La$_{2}$PtCu [#26] was studied in r2SCAN, where its interband ε$_{2}$ at 0.5 eV equals 58, its interband ε$_{2}$ at 0.75 eV equals 50, its interband ε$_{2}$ at 1 eV equals 45, its interband ε$_{2}$ at 1.25 eV equals 34, its interband ε$_{2}$ at 1.5 eV equals 22 and its interband ε$_{2}$ at 2 eV equals 14.
V4IrGaC2 [P-6m2] was studied in r2SCAN, where its interband ε$_{2}$ at 0.5 eV equals 41, its interband ε$_{2}$ at 0.75 eV equals 73, its interband ε$_{2}$ at 1 eV equals 35, its interband ε$_{2}$ at 1.25 eV equals 38, its interband ε$_{2}$ at 1.5 eV equals 43 and its interband ε$_{2}$ at 2 eV equals 35.
Within r2SCAN, YGaSn$_{2}$ [#139] is found to have an interband ε$_{2}$ at 3 eV of 15 and an interband ε$_{2}$ at 5 eV of 6.1.
Within r2SCAN, CrZnAl$_{2}$ [#119] is found to have an interband ε$_{2}$ at 0.5 eV of 77, an interband ε$_{2}$ at 0.75 eV of 46, an interband ε$_{2}$ at 1 eV of 29, an interband ε$_{2}$ at 1.25 eV of 20, an interband ε$_{2}$ at 1.5 eV of 18 and an interband ε$_{2}$ at 2 eV of 22.